Calculations on InGaZnO4 (R3m) with Se on 11.1% of the Ga sites (1.4×10²¹ cm⁻³) (crystal with Ga and Zn in separate layers, periodic array of neutral dopants, at the undoped r2SCAN lattice, site symmetry m, no spin-orbit coupling) with r2SCAN (remark: not checked against measurements; another form is close in energy, and other methods may prefer it) yield a shift on doping of the lowest level into which the valence band edge splits (minority spin) of -0.158 eV, a spectral weight of the lowest level into which the valence band edge splits (minority spin) of 8 %, a shift on doping of the second-lowest level into which the valence band edge splits (minority spin) of 0.001 eV and a spectral weight of the second-lowest level into which the valence band edge splits (minority spin) of 84 %. Calculations on Rh$_{Zr}$ in monoclinic ZrO$_2$ [P2$_1$/c, No. 14] with r2SCAN with HSE06 band edges (remark: a further charge may be stable; a charge may not be stable) yield a lowest stable charge of -5 e. Calculations on the gas-phase dissociation Al(OH)(Me-amd)2 → Al(OH)(Me-amd) + Me-amd (Me-amd: N,N'-dimethylacetamidinato) with ωB97M-V//ωB97X-D3(BJ) (remark: not checked against measurements) yield a bond dissociation energy at 0 K of 4.86 eV. Calculations on H loss from adsorbed Ni(CH$_2$CHCH$_2$)$_2$ to give Ni(CH$_2$CHCH$_2$)(CH$_2$CHCH)* and H* on the Ni/Si termination of NiSi(111) after preadsorption of 1.7 CH$_2$CHCH$_2$/nm² (cell cross-section 1.16 nm^2) with optB88-vdW//rev-vdW-DF2 (remark: the same calculation in rev-vdW-DF2 missed its lab check on clean surfaces' barriers; the layer rearranges into a higher form than its reference, and a lower one may exist; it binds differently on the clean surface) yield an energy of the transition state less that on the clean surface, both relative to the gas of 0.67 eV. Calculations on the ligand transfer F* + SOCl2 → Cl* + SOFCl, which hands Cl to a top Zr atom (originally bonded to 6 F) on ZrF$_4$ (β polymorph), (100) surface (1.54 nm^2 surface supercell) with r2SCAN+rVV10 yield a zero-point correction to the activation barrier (from the adsorbed state) of -0.03 eV, a zero-point correction to the transition-state energy (relative to the separated reactants) of 0.02 eV, a zero-point correction to the adsorption energy before reaction of 0.05 eV and a zero-point correction to the reaction energy (from the separated reactants to the separated products) of 0.01 eV. Calculations on the reaction Ti(N(CH3)2)3Cp(g) + 13 AlH(CH3)2(g) → Al3Ti(s) + Al(CH3)2Cp(g) + 9 Al(CH3)3(g) + 3 HCN(g) + 19/2 H2(g) with rev-vdW-DF2 (remark: this method missed its lab check, putting depositions too far uphill) yield an electronic reaction energy of 0.51 eV, a reaction free energy with each gas at 1 bar (200 °C) of -4.85 eV, a reaction free energy with each gas at 1 bar (300 °C) of -5.81 eV and a reaction free energy with each gas at 1 bar (400 °C) of -6.78 eV. Calculations on the reaction B-N-H* + BCl3 → B-N-BCl2* + HCl (next cycle's ligand exchange; following N-H* + BCl3 → N-BCl2* + HCl and then N-BCl2* + NH3 → N-BCl(NH2)* + HCl and then N-BCl(NH2)* + NH3 → N-B(NH2)2* + HCl; the grafted B is bonded to one NH of the surface) on (0001) face of β-Si$_3$N$_4$ bearing 6.0 NH$_2$ and 6.0 NH per 100 Å² (slab area 1.50 nm² per cell) with r2SCAN+rVV10 yield a length of the new B-N bond in the product of 1.38 Å. With PBEsol, we obtain for the band of the C-O stretch of CO bonded to W (the higher in wavenumber of 2 such; one mode per cell) at the reacting site after the step W(CO)5* → W(CO)4* + CO* (earlier: W(CO)6 dissociates at its bond to CO) on clean (0001) surface of ruthenium (supercell cross-section 1.0 nm²) (remark: such values missed their lab check in r2SCAN+rVV10; the product may have lower forms) a harmonic wavenumber of 2059 cm-1. With r2SCAN+rVV10, we obtain for bare InP(110) following nitrogen adsorption, 2.7 × 10¹⁴ cm⁻² N added (1.47 nm^2 surface supercell) (remark: a rebuilt layer, which a real surface needn't reach) a mean Bader charge before the modification (surface P bonded to 2 N of the added atoms) of -0.82 e and a mean Bader charge after the modification (surface P bonded to 2 N of the added atoms) of 1.86 e. With RPBE on r2SCAN geometries, we obtain for an additional rhenium atom in the amorphous TiSi matrix (optimized from starting points in the largest free-volume pockets, avg. over sites) (remark: not checked against measurements; a learned potential made the glass) a solution energy (against bulk Re) of 0.06 eV. Calculations on a Zn atom (bonded to 4 O; 3.90 Å from the defect) at an O vacancy holding one H (charge +1; as H on metal; the missing O was bonded to 1 Ga and 3 Zn; nearest metals Zn at 1.9 Å, Ga at 2.0 Å, Zn at 2.0 Å, Zn at 2.4 Å and Zn at 3.1 Å) in amorphous gallium zinc oxide with an atomic Ga:Zn ratio of 1:5 with r2SCAN (remark: not checked against measurements; a learned potential made the glass; without the cell's charged background, about 0.2 eV higher per unit of positive charge; with the core hole its sign may differ) yield an initial-state Zn 1s binding-energy shift (relative to its element's mean in the defect-free film) of -0.12 eV and an initial-state Zn 1s binding-energy shift (relative to the same atom without the defect) of -0.32 eV. Calculations on NH$_2$ adsorbed on bare Ge(111), with adatoms and rest atoms (2×2) (molecular adsorption, coverage 0.60 nm⁻²) with RPBE-D3//r2SCAN+rVV10 (remark: the same calculation in r2SCAN+rVV10 missed its lab check; the gap nearly closes, so it's sensitive to the cell and method; at best metastable, as a reacted form is lower in r2SCAN+rVV10) yield an adsorption energy (negative if bound) of -2.39 eV. With HSE06 on r2SCAN geometries, we obtain for an O atom (bonded to 3 In and 1 Zn; 3.08 Å from the defect) at an O vacancy (charge 0; the missing O was bonded to 1 In and 2 Zn; nearest metals Zn at 1.6 Å, Zn at 1.6 Å, In at 2.1 Å, Zn at 2.8 Å and In at 3.0 Å) in amorphous phase of In-Ga-Zn-O with 1:1:2 cation stoichiometry (remark: such values missed their lab check; a learned potential made the glass) a quadrupole coupling C_Q of ¹⁷O of 1.54 MHz. Calculations on a Zn atom (bonded to 4 O; 2.55 Å from the defect) at interstitial H (charge -1; as H on metal; nearest metals Zn at 1.8 Å, Ga at 1.8 Å, Zn at 2.2 Å, Zn at 2.5 Å and Zn at 2.7 Å) in amorphous In-Ga-Zn oxide (In:Ga:Zn = 1:1:4) with HSE06 on r2SCAN geometries (remark: such values missed their lab check; a learned potential made the glass; usually not the lowest form at this charge; the sign means little, as η is near 1) yield a quadrupole coupling C_Q of ⁶⁷Zn of -25.2 MHz. With r2SCAN molecular dynamics, we obtain for the recoil ejection of H from the surface of Si(110) surface capped with one H per outermost atom and then modified by adding HF at an areal density of 1.6 nm⁻² (single trajectory, H bonded to 1 surface Si atom and 0.71 Å lower than the highest atom, given 4.434 eV of kinetic energy along the outward normal, 1.25 nm² supercell, T = 0 K) a force pulling the H back (at 1.88 fs) of 1.65 eV/Å, a force pulling the H back (at 3.95 fs) of 2.72 eV/Å, a force pulling the H back (at 6.54 fs) of 2.56 eV/Å, a force pulling the H back (at 10.15 fs) of 0.95 eV/Å, a force pulling the H back (at 14.98 fs) of 0.43 eV/Å and a force pulling the H back (at 22.2 fs) of 0.16 eV/Å. With r2SCAN on HSE06 geometries, we obtain for interstitial Ir in alpha-Al2O3 [R-3c] (charge 0, spin 1/2, about C1 symmetry, nucleus: O with 3 Al at 1.84 to 1.88 Å and 1 Ir at 2.01 Å, 2.01 Å from the atom with the most spin) (remark: this charge is never the stable one; in a test radical the isotropic part was over 25% off the all-electron value) an isotropic ¹⁷O hyperfine coupling a of -30.6 MHz and an axial ¹⁷O hyperfine coupling b (A∥ = a + 2b) of -12.0 MHz. With self-consistent HSE06 on r2SCAN+rVV10 geometries, we obtain for a short-circuited LaNiO$_3$(001)/ZrO$_2$(001)/LaNiO$_3$(001) capacitor with a polar Pca2_1 film and LaO-terminated electrodes (8 cation layers thick, cubic perovskite LaNiO$_3$ electrodes strained to the film, abrupt single-domain model, P relative to cubic fluorite) (remark: the same calculation in HSE06 missed its lab check; the electrode is strained by up to 5.7%; an electrode reconstructed; a hybrid is unreliable in the metal) an electron barrier (interface that the polarization points away from) of 2.96 eV, an electron barrier (interface that the polarization points toward) of 2.07 eV, a hole barrier (interface that the polarization points away from) of 2.55 eV and a hole barrier (interface that the polarization points toward) of 3.44 eV. Calculations on an O atom (bonded to 2 In and 3 Zn; 3.89 Å from the defect) at interstitial H (charge -1; as a hydroxyl; nearest metals Zn at 2.7 Å, In at 2.7 Å, Zn at 2.8 Å, Zn at 3.1 Å and Zn at 3.1 Å) in amorphous indium zinc oxide with an atomic In:Zn ratio of 1:2 with r2SCAN (remark: not checked against measurements; a learned potential made the glass; it may ionize in a larger cell; metals trap two of the electrons, and in HSE06 such forms are almost never as stable as charge +1; includes a lasting rearrangement of the glass; without the cell's charged background, about 0.2 eV higher per unit of positive charge; with the core hole its sign may differ) yield an initial-state O 1s binding-energy shift (relative to its element's mean in the defect-free film) of 0.33 eV and an initial-state O 1s binding-energy shift (relative to the same atom without the defect) of 0.01 eV. With r2SCAN + T-matrix and Boltzmann transport, we obtain for Al$_{C}$ in 4H-SiC (4H, Al on the C(h) site, off-center (interstitial–vacancy-like), q = +4, 1 unpaired electron, 1×10²⁰ cm⁻³, no free-carrier scattering, T = 300 K, RTA) (remark: this method missed its lab check on dopants that give free carriers; the defect's scattering is probably a little low; leaves out scattering by the defect's spin or reorientation; rough, as its electronic state depends on the k-points) a phonon frequency (below which 50% of the heat is carried) of 2.1 THz and a phonon mean free path (below which 50% of the heat is carried) of 1600 nm. Calculations on the recoil ejection of HfF2 from the surface of fluorinated monoclinic HfO2(-111), with 18.3 F per nm², then modified (O replaced by 2 F: 2.3 per nm²) (10.04 eV recoil of HfF$_2$ as a whole along the outward surface normal, 5 Hf-F bonds to the surface, Hf 1.52 Å below the highest atom, 1.31 nm² cell, 0 K, single trajectory, departing fragment = kicked atoms plus any ligands still attached, minus any atoms that broke away) with r2SCAN molecular dynamics (remark: may be off, as the trajectory didn't conserve energy well) yield a magnetic moment within the departing fragment's atomic spheres (at 231.67 fs) of 0.00 μB, a magnetic moment within the departing fragment's atomic spheres (at 292.24 fs) of 0.00 μB and a magnetic moment within the departing fragment's atomic spheres (at 370.09 fs) of 0.00 μB. With transition-state theory on rev-vdW-DF2//r2SCAN+rVV10, we obtain for the etch step (*O)2SiF2 + CF3(g) → (*O)SiF2• + *OCF3 (CF3• breaking the Si-O back bond, from the O side) on non-crystalline SiO$_2$ bearing 4.1 fluorine atoms per nm² (before its 1.61 Å bond breaks, one Si at the site has bonded neighbors F at 1.56, 1.58 Å and O at 1.60, 1.61 Å, simulation cell area 1.45 nm²) (remark: r2SCAN+rVV10 missed its lab check on barriers; a lower path may exist; one patch of a glass that a learned potential made; one site of one small amorphous model; semilocal DFT tends to lower or remove radicals' barriers; the surface is metastable, as it has a lower form) a log10 of the rate of crossing the barrier in s⁻¹ (from the gas at 1 Torr, per free site, 25 °C) of -31.8, a log10 of the rate of crossing the barrier in s⁻¹ (from the gas at 1 Torr, per free site, 250 °C) of -17.4, a log10 of the rate of crossing the barrier in s⁻¹ (from the gas at 1 Torr, per free site, 600 °C) of -9.5, a log10 of the rate constant of crossing the barrier in s⁻¹ (from the adsorbed state, 25 °C) of -24.6 and a log10 of the rate constant of crossing the barrier in s⁻¹ (from the adsorbed state, 250 °C) of -8.9. Calculations on the reaction Hacac* → acac* + H* on Rh(100) (Hacac: acetylacetone (enol), acac: acetylacetonate) with RPBE//rev-vdW-DF2 (remark: not checked against measurements) yield a reaction energy (each species adsorbed separately) of -0.01 eV. Calculations on a surface Si atom (bonded to Si and Ge, and to O of the adsorbate; 0.7 Å below the adsorbate-free surface's top heavy atom) beside adsorbed atomic O on buckled-dimer Si$_{0.5}$Ge$_{0.5}$(100)p(2×2) surface without adsorbates (coverage = 0.82/nm2) with r2SCAN ΔSCF on r2SCAN+rVV10 geometries (remark: one random arrangement of the alloy; a bond of the surface opens) yield an initial-state part of the Si 2p3/2 shift (relative to the substrate's own line) of 0.97 eV. With r2SCAN-D4//ωB97X-D3(BJ), we obtain for the gas-phase proton-transfer reaction TaI$_5$ + PH$_3$ → Ta(PH$_2$)I$_4$ + HI (remark: the same calculation in ωB97M-V missed its lab check on activation energies; the saddle lies below the separated products) an activation enthalpy at 298 K (from separated reactants, singlet path) of 62.3 kJ/mol. With HSE06, we obtain for a nearest-neighbor Y$_{Hf}$–H$_{i}$ pair in zircon-type HfSiO$_4$ (charge -1, spin 1/2, about C1 symmetry, nucleus: O with 1 Si at 1.64 Å and 2 Hf at 2.12 to 2.28 Å, 2.02 Å from the atom with the most spin) (remark: this charge is never the stable one) a net p spin on the atom (in its PAW sphere) of 0.063 electrons. Calculations on Ga_i point defect near the interface of a-HfO$_2$ on a-In$_3$GaZn$_2$O$_8$ (0.0 Å into the amorphous In3GaZn2O8 from interface 2, bonded to 4 O at charge +3, bonded to 1 Ga + 3 O at charge +1) with HISS (remark: one site in one model; includes a wider rearrangement of the stack; not converged with the cell's size; the same calculation in HSE06 missed its lab check) yield an effective correlation energy U (charge +2) of -1.90 eV. With HSE06-D3(BJ)//r2SCAN+rVV10, we obtain for the reaction Sc* + TaCl5(g) → [1 Ta in Sc's place, with 2 Cl adsorbed]* + ScCl3(g) at a top Sc atom (originally bonded to 5 O) on bare bixbyite Sc2O3(111) (1.67 nm² cell) (remark: not checked against measurements) a reaction energy of the conversion of -3.61 eV. Calculations on Co$_{Mg}$ in MgO (charge +2, spin 1/2, about D3d symmetry, nucleus: Mg with 6 O at 2.07 to 2.13 Å, 2.99 Å from the atom with the most spin, mean of 12 alike) with HSE06 (remark: the sign means little, as η is near 1) yield a quadrupole coupling eQVzz/h of ²⁵Mg of 2.00 MHz and a field-gradient asymmetry η of 0.99. Calculations on an O atom (bonded to 1 In, 1 Ga and 1 Zn; 3.73 Å from the defect) at interstitial H (charge +1; as a hydroxyl; nearest metals Ga at 2.3 Å, In at 2.6 Å, Ga at 2.8 Å, Ga at 2.8 Å and Ga at 2.9 Å) in amorphous In-Ga-Zn oxide (In:Ga:Zn = 1:2:1) with LAK on r2SCAN geometries (remark: such values missed their lab check; a learned potential made the glass) yield a quadrupole coupling C_Q of ¹⁷O of 4.96 MHz. With HSE06, we obtain for N on O's site next to Y on Ge's site in alpha-quartz GeO2 [P3121] (charge +1, spin 1/2, about C1 symmetry, nucleus: O with 1 N at 1.33 Å and 1 Ge at 1.84 Å, 1.33 Å from the atom with the most spin) (remark: a lower, rearranged state exists) a net p spin on the atom (in its PAW sphere) of 0.219 electrons. Calculations on the band of the antisymmetric N-C stretch of CH3 bonded to N (mixed with the skeletal bend at Ga bonded to N and three O; one mode per cell) at the reacting site after the step SiMe3(NMe2) → SiMe3* + NMe2* on adsorbate-free β-Ga$_2$O$_3$(010) surface (supercell cross-section 1.4 nm²) with PBEsol (remark: not checked against measurements; the product may have lower forms; rough, from few k-points) yield an infrared intensity (per cell, summed over both in-plane directions) of 25 km/mol. With r2SCAN+rVV10, we obtain for Sb5 adsorbed on single-layer 1T-HfS$_2$ (unreacted with the surface) (remark: this method missed its lab check) an energy of the heaped or upright form less the flat-lying form of -1.30 eV.